Calculated properties

orthorhombic SiSe₂, +1.5% (001) biaxial strain / r2SCAN+D3(BJ) / maximum distance from Si to its first-shell neighbors 2.281 angstrom / lattice strain perpendicular to the (001) planes -0.057 %
orthorhombic tridymite (SiO₂) (space group C222₁), +0.8% (010) biaxial strain / HSE / maximum distance from Si to its first-shell neighbors 1.609 angstrom / lattice strain perpendicular to the (010) planes -0.238 %
GeH₃BCl₅NSi (space group P2₁/m), at 1 gigapascals / HSE06+D3 / maximum distance from Si to its first-shell neighbors 1.709 angstrom / relative volume variation -10.88 %
PbSi₆CGe₆ (space group Cm), -0.5% (001) biaxial strain / r²SCAN / maximum distance from Si to its first-shell neighbors 2.441 angstrom / lattice strain perpendicular to the (001) planes 0.213 %
Cu2SiSe3 (space group P21/c), +1.5% biaxial strain in the (001) plane / GGA-PBEsol / maximum distance from Si to its first-shell neighbors 2.347 angstrom / lattice strain perpendicular to the (001) planes -1.460 %
GeSi₂O₆ (space group C222), +0.8% (001) biaxial strain / r²SCAN / maximum distance from Si to its first-shell neighbors 1.614 angstrom / lattice strain perpendicular to the (001) planes -0.993 %
NiZrSi₃ (space group Cmmm), at 12 gigapascals / r²SCAN / maximum distance from Si to its first-shell neighbors 2.302 angstrom / relative volume variation -6.538 %
UCo2Si2 (space group Fmmm), +3% biaxial strain in the (001) plane / GGA-PBEsol / maximum distance from Si to its first-shell neighbors 2.348 angstrom / lattice strain perpendicular to the (001) planes -3.341 %
Fe₂Nb₂Sc₂SiGe₃ (space group Cm), -0.75% (100) biaxial strain / r²SCAN / maximum distance from Si to its first-shell neighbors 2.749 angstrom / lattice strain perpendicular to the (100) planes 0.602 %
Ta₂Zr₄SiC₄ (space group C2/m), at 2 gigapascals / r²SCAN / maximum distance from Si to its first-shell neighbors 2.523 angstrom / relative volume variation -1.082 %
GeSiC (space group Ima2), at 3 GPa / r²SCAN / maximum distance from Si to its first-shell neighbors 1.911 angstrom / relative volume variation -2.722 %
NiPd₂Si₄ (space group C2/m), -0.8% uniaxial strain parallel to [100] / r²SCAN / maximum distance from Si to its first-shell neighbors 2.510 angstrom / mean transverse strain ε_trans 0.295 %
Si2H4O2SSe (space group Pc), at 2 GPa / HSE06+D3 / maximum distance from Si to its first-shell neighbors 1.471 angstrom / relative volume variation -11.38 %
PbY₆Ge₃Si₄ (space group P1), -3% (001) biaxial strain / r²SCAN / maximum distance from Si to its first-shell neighbors 2.399 angstrom / lattice strain perpendicular to the (001) planes 2.312 %
Ni₂TiSi₆ (space group Immm), -1% (010) biaxial strain / r²SCAN / maximum distance from Si to its first-shell neighbors 2.887 angstrom / lattice strain perpendicular to the (010) planes 0.908 %
GeSi4C (space group Imm2), +1.6% uniaxial strain along [010] / r²SCAN / maximum distance from Si to its first-shell neighbors 2.412 angstrom / mean transverse strain ε_trans -0.345 %
CSi₅ (space group C222), +1.5% (010) biaxial strain / r²SCAN / maximum distance from Si to its first-shell neighbors 2.352 angstrom / lattice strain perpendicular to the (010) planes -1.106 %
Pd₅Si₂ (space group C2/c), at 8 gigapascals / r²SCAN / maximum distance from Si to its first-shell neighbors 2.651 angstrom / relative volume variation -4.301 %
NiSi₂P₃ (space group Imm2), +3% uniaxial strain parallel to [001] / r²SCAN / maximum distance from Si to its first-shell neighbors 2.281 angstrom / mean transverse strain ε_trans -0.919 %
La₂SiO₅ (space group C2/c), -3% (001) biaxial strain / r²SCAN / maximum distance from Si to its first-shell neighbors 1.648 angstrom / lattice strain perpendicular to the (001) planes 1.579 %
HgAg₂SiS₃Te (space group Cm), +2% (010) biaxial strain / HSE / maximum distance from Si to its first-shell neighbors 2.139 angstrom / lattice strain perpendicular to the (010) planes -1.938 %
Ca₃SiO (space group Imma) / HSE / maximum distance from Si to its first-shell neighbors 3.582 angstrom
ZnSiO₃ (space group Ibam), +1% uniaxial strain parallel to [001] / r²SCAN / maximum distance from Si to its first-shell neighbors 1.630 angstrom / mean transverse strain ε_trans -0.508 %
SiI₃At (space group Pmn2₁) / HSE06+D3 / maximum distance from Si to its first-shell neighbors 2.523 angstrom